MoSi2-type OsAl2(001) surface, 4.1 Å thick film by DFT-r2SCAN → surface energy 2.11 J/m2
orthorhombic Ag1 Ga1 O4 Zn2 (I222, #23) by DFT-r2SCAN → calculated electronic band gap 0.42 eV
rhombohedral N1 O1 Y2 (R-3m, #166), Cl incorporated on the N sublattice, 1/7 substitution by DFT-PBEsol → substitutional energy 2.54 eV
monoclinic Mn3 O6 Re1(010) surface (P2_1/c, #14), 10.5 Å thick film by TASK (remark: not the ground state; doubtful: the cells may be in different spin or electronic states, so their differences needn't come from the stated change) → maximum local spin moment 4.550 μB
tetragonal Bi1 P2 Sr4 (I-42d, #122) by DFT-r2SCAN → enthalpy of formation -1.13 eV per atom
tetragonal Cu1 Ti6 Zn1 (P4/mmm, #123), neutral Cu vacancy, 32-atom host supercell by DFT-HSE06 (remark: doubtful: the average over energy may be far from the value at the Fermi level itself, and can even change the other way) → density of states N(E) averaged over approximately E_F ± 0.4 eV 0.946 states/eV per atom
CaSn2Se3 (C2/m) by HISS → calculated electronic band gap 0.92 eV
triclinic Pb8 S1 Te7 (P-1, #2), neutral Te on the Pb site (site 4 of 4), 32-atom cell, μ_i = μ_i(pure element) by SOGGA (remark: doubtful: it includes the strain energy of another functional's geometry) → energy of formation 1.65 eV
hexagonal Ag1 Hf5 Sn3 (P6_3/mcm, #193) by HSEsol → density of states N(E) averaged over approximately E_F ± 0.4 eV 0.539 states/eV per atom
TiCoAl4 (Amm2) by optB88-vdW → density of states N(E) averaged over approximately E_F ± 0.4 eV 0.561 states/eV per atom
ScIn2N3 (P3m1), (11-20) surface, 7.0 Å film by DFT-r2SCAN → surface energy 1.57 J/m2
Mg3Zn4Se7 (R3m), S substituting for Se (site 7 of 7), 1 in 21 by DFT-HSE06 → cell length a 4.092 Å, c 70.42 Å, average bond length at the dopant site (4 nearest neighbors) 2.452 Å, relative change in mean atomic volume -0.718 %